Crystal, Symmetry, Functional, Result
Li6BiSb, R-3m, r²SCAN shifted to the HSE06 gap with spin–orbit coupling, zero-frequency electronic refractive index 3.14; high-frequency dielectric constant ε_∞ 9.84; n(589 nm) 3.85; static electronic birefringence 0.005; birefringence Δn at 589 nm 0.041; photon energy hν at the 1 per micron onset of direct absorption 1.81 eV
BiVO(PO₄), "P-1, triclinic", r²SCAN+U shifted to the HSE06 gap, zero-frequency electronic refractive index 2.04; high-frequency dielectric constant ε_∞ 4.15; n(589 nm) 2.21; static electronic birefringence 0.096; birefringence Δn at 589 nm 0.230; photon energy hν at the 1 per micron onset of direct absorption 2.26 eV
Ba5In4Te4Se7, Imm2, r²SCAN+rVV10 shifted to the HSE06 gap, zero-frequency electronic refractive index 2.54; high-frequency dielectric constant ε_∞ 6.43; n(589 nm) 2.88; static electronic birefringence 0.118; birefringence Δn at 589 nm 0.293; photon energy hν at the 1 per micron onset of direct absorption 2.03 eV
Ge₄SeS₃, "P-1, triclinic", r²SCAN+rVV10 shifted to the HSE06 gap, zero-frequency electronic refractive index 3.31; high-frequency dielectric constant ε_∞ 10.9; n(589 nm) 3.98; static electronic birefringence 0.055; birefringence Δn at 589 nm 0.159; photon energy hν at the 1 per micron onset of direct absorption 2.06 eV
MgZn₃F₈, "Cm, monoclinic", r²SCAN shifted to the HSE06 gap, zero-frequency electronic refractive index 1.42; high-frequency dielectric constant ε_∞ 2.00; n(589 nm) 1.42; static electronic birefringence 0.006; birefringence Δn at 589 nm 0.006; Abbe number V_d 90
MgMnO(PO₄), "Cc, monoclinic", r²SCAN+U shifted to the HSE06 gap, zero-frequency electronic refractive index 1.81; high-frequency dielectric constant ε_∞ 3.29; n(589 nm) 1.86; static electronic birefringence 0.225; birefringence Δn at 589 nm 0.275; Abbe number V_d 23
Rb2LaNdS4, P2/m, r²SCAN+rVV10 shifted to the HSE06 gap, zero-frequency electronic refractive index 2.14; high-frequency dielectric constant ε_∞ 4.59; n(589 nm) 2.25; static electronic birefringence 0.105; birefringence Δn at 589 nm 0.132; Abbe number V_d 14
SbBO₃, "P2₁/c, monoclinic", r²SCAN+rVV10 shifted to the HSE06 gap, zero-frequency electronic refractive index 1.93; high-frequency dielectric constant ε_∞ 3.73; n(589 nm) 1.98; static electronic birefringence 0.087; birefringence Δn at 589 nm 0.098; Abbe number V_d 30